Calculated properties

1. SnSi3CGe3 (Cm), +1% biaxial strain in the (100) plane: PBEsol d_max from Sn to its first coordination shell 2.311 Å, εzz (z normal to the (100) plane) -0.380 %
2. SnGeSe2 (Pmn21), -2.25% biaxial strain in the (010) plane: rev-vdW-DF2 d_max from Sn to its first coordination shell 2.800 Å, εzz (z normal to the (010) plane) 1.085 %
3. KScSn2O6 (Pmm2), +0.75% biaxial strain in the (010) plane: PBE d_max from Sn to its first coordination shell 2.129 Å, εzz (z normal to the (010) plane) -0.415 %
4. SnGeSi2O8 (P1): PBE d_max from Sn to its first coordination shell 1.963 Å
5. orthorhombic ordered Sn0.3Ge0.3Si0.4 (Imm2), +0.75% uniaxial strain along [010]: PBE d_max from Sn to its first coordination shell 2.802 Å, mean transverse normal strain -0.199 %
6. monoclinic ordered Sn0.25Si0.75O2 (P2/m), +0.75% uniaxial strain along [001]: PBEsol d_max from Sn to its first coordination shell 2.084 Å, mean transverse normal strain -0.251 %
7. orthorhombic TaSiCSn (Pmm2), -1.6% biaxial strain in the (001) plane: PBEsol d_max from Sn to its first coordination shell 2.160 Å, εzz (z normal to the (001) plane) 0.808 %
8. monoclinic Sn5Ge7 (tin germanide) (C2), +3% biaxial strain in the (010) plane: r2SCAN d_max from Sn to its first coordination shell 2.919 Å, εzz (z normal to the (010) plane) -1.891 %